Calculated properties

Ga2O3 in the amorphous state, Ga atom (bonded to 4 O; to 5 O without the defect; 2.27 Å from the defect) at an O vacancy (charge +2; the missing O was bonded to 4 Ga; nearest metals Ga at 2.1 Å, Ga at 2.2 Å, Ga at 2.3 Å, Ga at 2.4 Å and Ga at 3.3 Å); DFT-r2SCAN (remark: such values missed their lab check; a learned potential made the glass); quadrupole coupling C_Q of ⁷¹Ga -15.7 MHz; field-gradient asymmetry η 0.37
InGaZnO4 in the amorphous state, Ga atom (bonded to 5 O at 1.87 to 2.34 Å), defect-free, melt-quenched sample 5; LAK on r2SCAN geometries (remark: such values missed their lab check; a learned potential made the glass); quadrupole coupling C_Q of ⁷¹Ga 23.6 MHz
amorphous oxide of Ga and Zn in the atomic ratio 5:1, Ga atom (bonded to 5 O; 3.93 Å from the defect) at an O vacancy holding two H (charge 0; as two H on metals; the missing O was bonded to 3 Ga; nearest metals Ga at 1.6 Å, Ga at 2.0 Å, Ga at 2.1 Å, Ga at 3.5 Å and Ga at 3.5 Å); DFT-r2SCAN (remark: such values missed their lab check; a learned potential made the glass; the sign means little, as η is near 1); quadrupole coupling C_Q of ⁷¹Ga -15.1 MHz; field-gradient asymmetry η 0.96
a-In–Ga–Zn–O with cation ratio In:Ga:Zn = 1:3:6, Ga atom (bonded to 4 O; 3.88 Å from the defect) at interstitial H (charge -1; as H on metal; nearest metals Zn at 1.6 Å, Zn at 1.7 Å, Zn at 2.7 Å, Zn at 3.0 Å and Zn at 3.0 Å); LAK on r2SCAN geometries (remark: such values missed their lab check; a learned potential made the glass; usually not the lowest form at this charge); quadrupole coupling C_Q of ⁷¹Ga 21.9 MHz
a-In–Ga–Zn–O with cation ratio In:Ga:Zn = 1:1:4, Ga atom (bonded to 4 O at 1.83 to 1.91 Å), defect-free, melt-quenched sample 2; HSE06 on r2SCAN geometries (remark: such values missed their lab check; a learned potential made the glass); quadrupole coupling C_Q of ⁷¹Ga -9.8 MHz
amorphous In-Ga-Zn oxide (In:Ga:Zn = 1:3:2), Ga atom (bonded to 4 O; 3.13 Å from the defect) at interstitial H (charge -1; as a hydroxyl; nearest metals Ga at 2.4 Å, Zn at 2.6 Å, In at 3.0 Å, Ga at 3.1 Å and Zn at 3.3 Å); HSE06 on r2SCAN geometries (remark: such values missed their lab check; a learned potential made the glass; metals trap two of the electrons, and in HSE06 such forms are almost never as stable as charge +1; includes a lasting rearrangement of the glass); quadrupole coupling C_Q of ⁷¹Ga 9.9 MHz
amorphous oxide of In and Ga in the atomic ratio 1:2, Ga atom (bonded to 4 O; to 5 O without the defect; 2.16 Å from the defect) at an O vacancy holding two H (charge +2; as one H on metal and a hydroxyl; the missing O was bonded to 1 In and 2 Ga; nearest metals Ga at 1.8 Å, In at 2.1 Å, Ga at 2.2 Å, In at 3.3 Å and Ga at 3.6 Å); LAK on r2SCAN geometries (remark: such values missed their lab check; a learned potential made the glass; the structure isn't a minimum in HSE06); quadrupole coupling C_Q of ⁷¹Ga -23.6 MHz
amorphous In-Ga oxide (In:Ga = 1:1), Ga atom (bonded to 4 O; 3.16 Å from the defect) at an O vacancy (charge +2; the missing O was bonded to 2 In and 1 Ga; nearest metals In at 2.1 Å, In at 2.7 Å, Ga at 3.0 Å, Ga at 3.1 Å and Ga at 3.2 Å); LAK on r2SCAN geometries (remark: such values missed their lab check; a learned potential made the glass; includes a lasting rearrangement of the glass); quadrupole coupling C_Q of ⁷¹Ga 12.4 MHz
a-In–Ga–Zn–O with cation ratio In:Ga:Zn = 5:1:6, Ga atom (bonded to 5 O; 3.66 Å from the defect) at an O vacancy holding one H (charge -1; as H on metal; the missing O was bonded to 1 In and 3 Zn; nearest metals Zn at 1.6 Å, Zn at 1.8 Å, In at 2.0 Å, Zn at 2.2 Å and Zn at 3.1 Å); LAK on r2SCAN geometries (remark: such values missed their lab check; a learned potential made the glass; it may ionize in a larger cell; metals trap two of the electrons, and in HSE06 such forms are almost never as stable as charge +1); quadrupole coupling C_Q of ⁷¹Ga -22.1 MHz
a-In–Ga–Zn–O with cation ratio In:Ga:Zn = 2:3:1, Ga atom (bonded to 5 O at 1.86 to 2.04 Å), defect-free, melt-quenched sample 2; LAK on r2SCAN geometries (remark: such values missed their lab check; a learned potential made the glass); quadrupole coupling C_Q of ⁷¹Ga 15.4 MHz
amorphous oxide of In and Ga in the atomic ratio 1:5, Ga atom (bonded to 4 O; 3.65 Å from the defect) at an O vacancy (charge +2; the missing O was bonded to 3 Ga; nearest metals Ga at 2.1 Å, Ga at 2.6 Å, Ga at 2.7 Å, Ga at 3.1 Å and Ga at 3.4 Å); LAK on r2SCAN geometries (remark: such values missed their lab check; a learned potential made the glass; includes a lasting rearrangement of the glass); quadrupole coupling C_Q of ⁷¹Ga -12.2 MHz
a-In–Ga–Zn–O with cation ratio In:Ga:Zn = 4:2:3, Ga atom (bonded to 4 O; to 5 O without the defect; 2.40 Å from the defect) at an O vacancy (charge +2; the missing O was bonded to 1 In, 2 Ga and 1 Zn; nearest metals In at 2.2 Å, Ga at 2.2 Å, Ga at 2.4 Å, Zn at 3.1 Å and Ga at 3.2 Å); LAK on r2SCAN geometries (remark: such values missed their lab check; a learned potential made the glass; the structure isn't a minimum in HSE06); quadrupole coupling C_Q of ⁷¹Ga 21.1 MHz
a-In–Ga–Zn–O with cation ratio In:Ga:Zn = 4:1:1, Ga atom (bonded to 5 O at 1.85 to 2.05 Å), defect-free, melt-quenched sample 4; DFT-r2SCAN (remark: such values missed their lab check; a learned potential made the glass; the sign means little, as η is near 1); quadrupole coupling C_Q of ⁷¹Ga 14.1 MHz; field-gradient asymmetry η 0.90
a-In–Ga–Zn–O with cation ratio In:Ga:Zn = 2:1:1, Ga atom (bonded to 4 O; 3.80 Å from the defect) at interstitial H (charge +1; as a hydroxyl; nearest metals Ga at 2.5 Å, Zn at 2.6 Å, In at 2.7 Å, Zn at 2.8 Å and In at 3.0 Å); DFT-r2SCAN (remark: such values missed their lab check; a learned potential made the glass; includes a lasting rearrangement of the glass); quadrupole coupling C_Q of ⁷¹Ga 11.5 MHz; field-gradient asymmetry η 0.66
a-In–Ga–Zn–O with cation ratio In:Ga:Zn = 1:4:1, Ga atom (bonded to 4 O; 3.65 Å from the defect) at an O vacancy holding one H (charge +1; as H on metal; the missing O was bonded to 1 In and 2 Ga; nearest metals Ga at 1.7 Å, Ga at 1.9 Å, In at 2.2 Å, Ga at 3.4 Å and In at 3.4 Å); HSE06 on r2SCAN geometries (remark: such values missed their lab check; a learned potential made the glass); quadrupole coupling C_Q of ⁷¹Ga 13.6 MHz
amorphous Ga-Zn oxide (Ga:Zn = 1:2), Ga atom (bonded to 4 O; 3.87 Å from the defect) at an O vacancy (charge +2; the missing O was bonded to 2 Ga and 2 Zn; nearest metals Ga at 2.1 Å, Zn at 2.4 Å, Zn at 2.8 Å, Ga at 3.0 Å and Zn at 3.4 Å); HSE06 on r2SCAN geometries (remark: such values missed their lab check; a learned potential made the glass; includes a lasting rearrangement of the glass); quadrupole coupling C_Q of ⁷¹Ga -17.1 MHz